Simulation summary

Calculations on C₁₃H₁₁ClN₂O₂ in #2 with r²SCAN+rVV10 yield an effective mass of holes at an angle of 9° to [101] of 3.2 m_e, an effective mass of holes at an angle of 18° to [11̄0] of 21 m_e and an effective mass of holes at an angle of 34° to [110] of 25 m_e.